At the r2SCAN+D4 level, CuSe3V (space group Pnma, No. 62) shows a mean atomic volume of 20.1 Å³ per atom.

At the r2SCAN+U+rVV10 level, Cl2ITi (space group C2/m, No. 12) (remark: the magnetic order is undecided) shows a largest local moment of 0.84 μB and a magnetisation μ0M of 0.10 T.

At the r²SCAN level, Ba2HfO6Re (space group Fm-3m, No. 225) (nonmagnetic calculation) shows a mean atomic volume of 13.7 Å³ per atom.

According to r²SCAN, CrPd3S4 (space group P4_2/m, No. 84) has a calculated band-gap energy of 0.68 eV.

At the r2SCAN+U+rVV10 level, Mn2O3 (space group Fdd2, No. 43) shows a D_calc of 5.25 g/cm³ and an energy above the convex hull of competing phases of 54 meV/atom. When Mn2O3 (bixbyite, Ia-3) is measured, the density is 5.02 g/cm³.

At the PBE level, double perovskite Ca2O6SbSc shows a mean atomic volume of 12.5 Å³ per atom.

At the r²SCAN level, BLiO2 (space group C222, No. 21) shows a G of 114 GPa and a modulus of elasticity of 283 GPa.

According to r²SCAN, Zr3O (space group P6322) has a magnetization M of 0.00 μB/atom.

According to r²SCAN, FK2MnP (space group P4/nmm, No. 129) has a ΔHf of -1.56 eV atom⁻¹.

According to r²SCAN, NaReH8 (space group Amm2) has a magnetization M of 0.00 μB/atom.

At the r²SCAN level, ClF3O2 (space group Pnma, No. 62) shows a D_calc of 2.44 g/cm³, an energy above the convex hull of competing phases of 219 meV/atom and a cohesion energy of 1.84 eV atom⁻¹.

According to r²SCAN, Na2BiRuO6 (space group R-3) has a mean atomic volume of 13.2 Å³ per atom.